First-principles data

At the rev-vdW-DF2//r²SCAN+rVV10 level, H2 adsorbed on TiN(111), with a full layer of O in the places of the next N, and H on one O in three, carrying the product of O-H* + Ru(dmbd)(CO)3 → O-Ru(CO)3(dmbd·H)* (simulation cell cross-section 0.93 nm²) (remark: not checked against measurements; includes a rearrangement of the surface) shows an energy of molecular adsorption, with negative values meaning bound of -0.25 eV. According to transition-state theory on r²SCAN+rVV10, the reaction Hf(NMe2)4 → C8H23HfN4* + H* (by C-H scission; Hf(NMe2)4 = tetrakis(dimethylamido)hafnium) at a full inhibitor layer of 1,2-ethanedithiol (bound by ethanedithiol → C2H5S2* + ½ H2; 3.2 per nm²), less one molecule per cell, on bare Ru(0001) (1.57 nm² cell, gas at 10 Pa) (remark: not checked against measurements; with estimated vibrations) has a log10(A / s⁻¹) for the reaction from the adsorbed state at 250 °C of 8.6 and a decadic logarithm of the rate coefficient in s⁻¹ for reaction out of the adsorbed state at 250 °C of 2.4. According to transition-state theory on r²SCAN+rVV10, the reaction O-H* + HfCp(NMe2)3 → O-Hf(C5H5)(NMe2)2* + HNMe2 (HfCp(NMe2)3 = (cyclopentadienyl)tris(dimethylamido)hafnium) at a full inhibitor layer of 1,3-dimethylimidazol-2-ylidene (bound by IMe + H* → C5H9N2*; 0.8 per nm²) on amorphous HfO$_{2}$ with 6.7 OH/nm² (supercell area 1.19 nm², p$_{gas}$ = 10 Pa) (remark: not checked against measurements; from a constrained structure, not a true saddle; one patch of a glass that a learned potential made; the rate leaves out the wait in a deeper state, so may be far too fast; the top may be a constrained point on the way into the layer; with estimated vibrations) has a log10(k$_{rev}$/s⁻¹) at 250 °C of 0.2 and a log10 of the reaction probability per impingement at T = 250 °C of -1.4. At the transition-state theory on r²SCAN+rVV10 level, the reaction MoO2Cl2 → MoO2Cl2* (between the inhibitors) at a full inhibitor layer of ethanol (bound by EtOH → C2H5O* + ½ H2; 6.7 per nm²), less one molecule per cell, on clean W(110) surface (supercell area 1.48 nm², p$_{gas}$ = 10 Pa) (remark: not checked against measurements; from a constrained structure, not a true saddle; the adsorbed precursor is ionized, so this holds only at about one per cell; the inhibitors move aside, over an unknown barrier; the reference layer relaxed to a lower form; the top may be a constrained point on the way into the layer; with estimated vibrations) shows a log10(A / s⁻¹) for the reaction from the adsorbed state at 400 °C of 12.0 and a decadic logarithm of the rate coefficient in s⁻¹ for reaction out of the adsorbed state at 400 °C of 9.6. According to rev-vdW-DF2//r²SCAN+rVV10, the reaction RuO4 → RuO3* + O* on Cu(100), with half a layer of Cl in fourfold hollows (c(2×2)) (1.01 nm² cell) (remark: not checked against measurements; other bonds change too) has an adsorbed-product state energy with respect to the isolated reactants (with annealing of the surface) of 0.08 eV. At the transition-state theory on ωB97M-V//r²SCAN+rVV10 level, the reaction Mo(CO)3(cht·H)* + H2 → Mo(CO)2(cht·H)(H2)* + CO on methylated amorphous SiO2 (a model of SiOCH), with 2.8 Si-CH3 and 1.4 OH per nm², carrying the product of O-H* + Mo(cht)(CO)3 → O-Mo(CO)3(cht·H)* (supercell area 1.45 nm², p$_{gas}$ = 10 Pa) (remark: not checked against measurements; an unconfirmed saddle; one patch of a glass that a learned potential made; the ligand could probably leave far faster unaided; the precursor's own reaction is doubtful; the slab may have a lower form; with estimated vibrations) shows a log10 of net reaction events per site per second at 150 °C, disregarding competing reactions of -6.5, a log10 of net reaction events per site per second at 250 °C, disregarding competing reactions of -4.8, a log10 of net reaction events per site per second at 350 °C, disregarding competing reactions of -3.7 and a log10 of net reaction events per site per second at 450 °C, disregarding competing reactions of -2.9.